Within rev-vdW-DF2, the reaction Ru(acac)2(CO)2* → Ru(acac)(CO)2* + acac* on Ru(0001) precovered with 3.8 NH per nm² (1.59 nm² cell, acac: acetylacetonate) (remark: this method missed its lab check on clean surfaces' barriers; DFT didn't follow the whole path) is found to have a barrier height from the adsorbed reactant to the transition state of 0.69 eV.

the AlH(CH3)2* → AlH(CH3)* + CH3* step on a mixed Al/Ni-terminated NiAl(110) slab carrying 7.5 co-adsorbed Cl per nm² (simulation cell of 0.94 nm² in the surface plane) was studied in r2SCAN+rVV10//rev-vdW-DF2 (remark: the same calculation in rev-vdW-DF2 missed its lab check on clean surfaces' barriers; the layer rearranges into a higher form than its reference, and a lower one may exist), where its barrier height from the adsorbed reactant to the transition state equals 0.38 eV.

Si3H8(ads) → SiH3SiHSiH3(ads) + H(ads) on HfSi(210) (Si termination, b < c < a setting) was studied in RPBE//rev-vdW-DF2 (remark: an adsorbate has partly split; the barrier may be too low, as DFT didn't follow the whole path), where its barrier height from the adsorbed reactant to the transition state equals 0.58 eV.

the reaction Rh(acac)(cod)* → Rh(CH3C(O)CHC(CH2)O)(cod)* + H* on Rh(211) precovered with 11.2 H per nm² (1.78 nm² cell, acac: acetylacetonate, cod: 1,5-cyclooctadiene) was studied in RPBE//rev-vdW-DF2 (remark: the reactant is unbound in this method, so this means little), where its barrier height from the adsorbed reactant to the transition state equals 0.24 eV.

Within optB88-vdW//rev-vdW-DF2, the surface reaction SiH2I2* → SiHI2* + H* on the silicon-terminated (111) face of C54-phase TiSi2 at an initial CH3CH(CH3)O coverage of 4.4 per nm² (simulation cell of 1.36 nm² in the surface plane) (remark: the same calculation in rev-vdW-DF2 missed its lab check on clean surfaces' barriers; the surface itself rearranges; the layer rearranges into a lower form than its reference; an adsorbed state may be short-lived; the layer has a lower arrangement that the search missed; counts from the reactant's rearranged layer; the top may be too high, as its layer is in a higher form than the reactant's; the search may have missed a lower arrangement of the layer) is found to have a barrier height from the adsorbed reactant to the transition state of 2.11 eV.

the reaction Si2Cl6* → 2 SiCl3* on Si-terminated CoSi2(111) precovered with 1.8 PF3 per nm² (1.12 nm² cell) was studied in r2SCAN+rVV10//rev-vdW-DF2 (remark: the same calculation in rev-vdW-DF2 missed its lab check on clean surfaces' barriers; a lower path, on which other bonds change too, may exist; only an estimate, as no saddle converged), where its barrier height from the adsorbed reactant to the transition state equals 2.34 eV and its ETS − E(gas-phase reactant) equals 1.70 eV.

the reaction cyclo[CH2CH2CH2CH2CHCH]* → cyclo[CH2CH2CH2CHCHCH]* + H* on Al/Ru-terminated RuAl(110) was studied in rev-vdW-DF2 (remark: this method missed its lab check), where its barrier height from the adsorbed reactant to the transition state equals 0.17 eV and its ETS − E(gas-phase reactant) equals -1.11 eV.

Within RPBE//rev-vdW-DF2, the reaction Mo(CH3NCH2)(N(CH3)2)* → Mo(N(CH3)2)* + CH3NCH2* on Mo/Si-terminated tetragonal MoSi2(110) (remark: the saddle has no imaginary mode on a rigid slab; a much lower path may exist) is found to have a barrier height from the adsorbed reactant to the transition state of 1.29 eV.